Calculated properties

At the DFT-HSE06 level, Mg3Sn2O7 in Cmc21 shows an optical permittivity ε_opt of 3.49, a refractive index n of 1.87, a birefringence Δn of 0.017, a sub-bandgap reflectance of 0.092 and an electronic polarisability of 14.3 Å³ per formula unit.

According to HSE06 with spin–orbit coupling, p-type conduction in K₃PtH₅ (potassium platinum hydride) in P4/mbm, #127 has a Seebeck coefficient (1e+18 cm⁻³ doping, 600 K) of 691 uV/K, a Seebeck coefficient (1e+19 cm⁻³ doping, 600 K) of 493 uV/K, a Seebeck coefficient (1e+20 cm⁻³ doping, 600 K) of 298 uV/K and a Seebeck coefficient (1e+21 cm⁻³ doping, 600 K) of 132 uV/K.

According to r²SCAN with spin–orbit coupling, Bi1 Cu1 O1 S1 in P4/nmm, #129 (remark: The undoped crystal's own electrons and holes change the coefficient by 10 μV/K or more up to 10¹⁹ per cm³ at 600 K and up to 10²⁰ at 900 K, and the second set's often at heavier doping and lower temperature too. Those values, of which some even have their sign reversed, hang on the gap, and on giving electrons and holes the same relaxation time. r2SCAN usually makes a gap too narrow. HSE06 gives these bands a gap of 0.97 eV) has an undoped thermopower at 300 K with ∇T along a of -232 uV/K, an undoped thermopower at 600 K with ∇T along a of -162 uV/K, an undoped thermopower at 900 K with ∇T along a of -146 uV/K, a S_c (undoped, 300 K) of -476 uV/K, a S_c (undoped, 600 K) of -237 uV/K and a S_c (undoped, 900 K) of -170 uV/K.

At the DFT-r2SCAN level, ZrW₂O₈ (zirconium tungsten oxide) in Pmn2₁, #31 shows a highest phonon frequency ω_max of 1043 1/cm, a phonon band center of 381 1/cm, a Debye temp. (from avg. phonon frequency) of 730 K, a largest phonon band gap of 301 1/cm, a ZPE of 70.8 meV atom⁻¹ and an isochoric specific heat capacity (298 K) of 0.347 kJ/(kg K). Measurements on ZrW2O8 (phase not stated) find a Debye temperature of 311 K (calorimetric, from Debye T^3 law, 1.8-2.6 K, low-temperature heat capacity).

At the DFT-r2SCAN level, EuPt2 in Fd-3m shows a highest phonon frequency ω_max of 206 1/cm, a phonon band center of 104 1/cm, a Debye temp. (from avg. phonon frequency) of 200 K, a largest phonon band gap of 9 1/cm, a ZPE of 19.4 meV atom⁻¹ and an isochoric specific heat capacity (298 K) of 0.135 kJ/(kg K).

At the r²SCAN+U level, CoSiF6 in R-3 (at 600 K) shows a cubic force at classical thermal amplitudes (% of harmonic) of 21, a 100 × τ_4ph⁻¹/τ_total⁻¹ for heat-carrying modes of 24 and a percentage of κ_lat carried by phonon coherences of 15.

At the r²SCAN+U level, Sr3Fe3TaSi2O14 in P321 shows an isochoric specific heat capacity (298 K) of 0.473 kJ/(kg K).

According to r²SCAN+U and HSE06, Ba2MnO3 in C2/c has an ω_LO,max of 612 1/cm.